First-principles data

- α-cristobalite SiO2(101) with 4.9 single silanols per nm², etch step (*O)3Sn(OH) + HCl(g) → (*O)3SnCl + H2O(g) (HCl replacing OH; Sn in place of the reacting Si atom), 1.63 nm² cell: r2SCAN+rVV10 post-reaction outward dipole of the simulation cell minus that of the pre-reaction surface (any gas-phase product excluded) 0.12 e Å